Calculated properties

gas-phase reaction Al(SiH3)3 → Al(SiH3)2 + SiH3; PBE0-D3(BJ); length of the Al-Si bond to the dissociating ligand before dissociation: 2.458 angstrom; summed Wiberg-Mayer bond order to the departing ligand: 0.97; inverse compliance constant of the breaking bond: 126 N/m; total Bader charge of the departing ligand in the reactant complex: -0.63 e; electronic dissociation energy to unrelaxed fragments: 282 kJ mol⁻¹